Computed values

1. gas-phase dissociation Hf(OMe)4(thf) → Hf(OMe)4 + THF, thf: tetrahydrofuran: r²SCAN-D4//ωB97X-D3(BJ) (remark: not checked against measurements) D_0 0.55 eV
2. gas-phase dissociation AsMe2(NEt2) → AsMe2 + NEt2: B2GP-PLYP-D3(BJ)//ωB97X-D3(BJ) (remark: not checked against measurements) D_0 2.39 eV
3. dissociation of gaseous Pd(CO)3 into Pd(CO)2 and CO: CCSD(T)//ωB97X-D3(BJ) (remark: not checked against measurements) D_0 0.66 eV
4. gas-phase dissociation NbCl5(NMe3) → NbCl5 + NMe3: B2GP-PLYP-D3(BJ)//ωB97X-D3(BJ) (remark: not checked against measurements) D_0 1.06 eV
5. gas-phase reaction WOCl4(C5H5N) → WOCl3(C5H5N) + Cl, py: pyridine: B2GP-PLYP-D3(BJ)//ωB97X-D3(BJ) (remark: not checked against measurements) D_0 2.58 eV
6. gas-phase dissociation LaCl3(PMe3) → LaCl2(PMe3) + Cl: PBE0-D3(BJ)//ωB97X-D3(BJ) (remark: not checked against measurements) D_0 5.55 eV
7. gas-phase dissociation Mg(NH2)(NEt2) → Mg(NH2) + NEt2: CCSD(T)//ωB97X-D3(BJ) (remark: not checked against measurements) D_0 3.14 eV
8. the gas-phase dissociation Y(OEt)3 → Y(OEt)2 + OEt: r²SCAN-D4//ωB97X-D3(BJ) (remark: not checked against measurements; a structure keeps a stray imaginary mode) D_0 4.45 eV
9. gas-phase dissociation Cu(nacnac)(NCMe) → Cu(NCMe) + nacnac, NCMe: acetonitrile, nacnac: N,N'-dimethyl-2,4-pentanediiminato: PBE0-D3(BJ)//ωB97X-D3(BJ) (remark: not checked against measurements) D_0 4.00 eV
10. gas-phase dissociation Te(NH2)(OtBu) → Te(NH2) + OtBu: r²SCAN-D4//ωB97X-D3(BJ) (remark: not checked against measurements) D_0 2.21 eV
11. gas-phase dissociation InMe2(iPr-amd) → InMe2 + iPr-amd, iPr-amd: N,N'-diisopropylacetamidinato: r²SCAN-D4//ωB97X-D3(BJ) (remark: not checked against measurements) D_0 3.51 eV
12. the gas-phase dissociation Cu(acac)(py) → Cu(acac) + pyridine, acac: acetylacetonato, py: pyridine: B2GP-PLYP-D3(BJ)//ωB97X-D3(BJ) (remark: not checked against measurements) D_0 1.44 eV
13. gas-phase dissociation Ge(hmds)2 → Ge(hmds) + hmds, hmds: bis(trimethylsilyl)amido: r²SCAN-D4//ωB97X-D3(BJ) (remark: not checked against measurements) D_0 3.32 eV
14. gas-phase dissociation PdCp(NH2) → Pd(NH2) + Cp: CCSD(T)//ωB97X-D3(BJ) (remark: not checked against measurements; some of this molecule's thresholds have a large triples correction) D_0 2.61 eV
15. the gas-phase dissociation Hf(NMe2)3(OAc) → Hf(NMe2)2(OAc) + NMe2: r²SCAN-D4//ωB97X-D3(BJ) (remark: not checked against measurements) D_0 3.93 eV